Sb4S2Se3Te (Pm) was studied in r2SCAN+D3(BJ), where its conduction-band effective mass equals 0.22 m_e.
Within GGA-PBEsol, AuAgBa4O6 (Cmcm, orthorhombic) (pressure: 10 GPa) is found to have a computed Eg^dir of 1.814 eV.
NiPtIrSi3 (Pmm2, orthorhombic) (constrained to the CoPtNiSi3 lattice) was studied in r²SCAN, where its DOS near EF (about ±0.2 eV) equals 0.447 states/eV per atom.
ZnIrCrTi (F-43m, cubic) was studied in rSCAN, where its magnetization M equals 0.75 μ_B/atom.
Within HSE, Pd3Ba2O5 (Cmmm, orthorhombic) (pressure: 20 GPa) (remark: doubtful) is found to have a computed Eg^dir of 1.091 eV.
C7H7BrN2S (P-1, triclinic) (pressure: 2 GPa) was studied in HSE06+D3, where its computed Eg^dir equals 4.371 eV and its directionally averaged hole effective mass (harmonic mean) equals 2.130 m_e.
Within GGA-PBEsol, Ca2Sn4BiSb3 (Pm) (at 4 GPa) is found to have an a-axis lattice constant of 4.444 Å, a lattice parameter b of 4.502 Å, a lattice constant c of 12.85 Å, a density of 7.406 g/cm^3, an average nearest-neighbour interatomic distance of 3.163 Å and a min. Bi–1NN distance of 3.159 Å.
Al3Ag2 (I4/mmm, tetragonal) was studied in HSE, where its mean atomic volume equals 17.1 A^3/atom.
SnSc4C2Se (P-6m2, hexagonal) was studied in HSE, where its computed VBM–CBM gap equals 0.00 eV.
C2I4O2Pt2 (C2/c) (+1.6% biaxial strain in the (010) plane, other dimensions held) was studied in r2SCAN+SOC, where its computed Eg^dir equals 1.792 eV.
Within GGA-PBEsol, AgPt6Zr (Amm2, orthorhombic) is found to have a DOS near EF (about ±0.4 eV) of 0.775 states/eV per atom and a ΔE relative to the P4/mmm configuration of 10.21 meV/atom.
Within OFR2, Au2Ge (Fm-3m) is found to have a DOS near EF (about ±0.2 eV) of 0.389 states/eV per atom and an average band velocity magnitude at EF of 10.42 10⁵ m/s.
LaScAl2O6 (P4/mmm) (at 6 GPa) was studied in r²SCAN, where its a-axis lattice constant equals 3.670 Å, its lattice constant c equals 7.327 Å, its density equals 5.617 g/cm^3, its average nearest-neighbour interatomic distance equals 1.967 Å, its min. O–1NN distance equals 1.770 Å and its longest O–X distance (X = first-shell neighbor) equals 1.893 Å.
Within r²SCAN, MgPd6In (P4/mmm) is found to have a formation energy of -0.47 eV/atom.
Within PET-OMAD-S (machine-learned potential), PbZnS2 (I-42d) is found to have a mean atomic volume of 22.9 A^3/atom.
OsRbCsO4 (I-4, tetragonal) (I-4 ordered phase, 78% dissimilar pairs) was studied in DFT-LDA (remark: doubtful: it includes the strain energy of another functional's geometry), where its ΔE relative to the I-4 ordered structure (100% unlike pairs) equals -1.356 meV/atom.
Within PET-OMat-S (machine-learned potential), NiRh2Cs2S4 (Cmcm, orthorhombic) is found to have a K0 of 23 GPa.
C5H4N2O2 (P2_1/m, monoclinic) (-3% uniaxial strain parallel to [010]) was studied in optB88-vdW (remark: doubtful: the result may have an error that comes from the set-up or the analysis), where its conduction-band effective mass equals 3.48 m_e.
CdBa2B2O6 (R-3m, rhombohedral) was studied in DD-r2SCANH, where its computed VBM–CBM gap equals 6.35 eV.
ZrPo (P6_3/mmc, hexagonal) (+1% uniaxial strain parallel to [1-100]) was studied in GGA-PBEsol (remark: without LO-TO splitting), where its maximum zone-center phonon frequency (no LO-TO splitting) equals 175 cm-1.
SiC2N4 (Pn-3m, cubic) ((001) biaxial strain, ε = +1%) was studied in HSE, where its conduction-band effective mass equals 1.18 m_e.
Within GGA-PBEsol, Ga2Ni4YLa (P-6m2, hexagonal) ((0001) biaxial strain, ε = +2.4%) is found to have a mean atomic volume of 17.2 A^3/atom.
TaPd3TeSe7 (Pm, monoclinic) (constrained to the Pt3TaTeSe7 lattice) was studied in HISS, where its computed VBM–CBM gap equals 0.00 eV.
Within GGA-PBEsol, Hg2Ge2PAs3 (C2, monoclinic) ((001) biaxial strain, ε = +1%) is found to have a mean atomic volume of 24.7 A^3/atom.